First-principles data

| compound | symmetry | method | remark | result |
|---|---|---|---|---|
| Hf2Ni | I4/mcm | DFT (PBEsol) | - | magnetization M 0.00 μ_B/atom |
| Fm3̄m NiSi₂ (111) on P6₃/mmc BN (0001) | - | r²SCAN+rVV10 with HSE06 band edges | this method failed a lab check: a barrier's change between two metals on one substrate | n-type SBH 3.17 eV; p-type SBH 2.35 eV |
| Fm3̄m Ir (100)/Pnma SrZrO₃ (010) stack | - | r²SCAN+rVV10 | this method failed a lab check: work of separation | work of separation (WoS) 1.94 J/m² |
| Ca₂Hf₃O₈ | C2/m | DFT (r2SCAN) | - | magnetization M 0.00 μ_B/atom |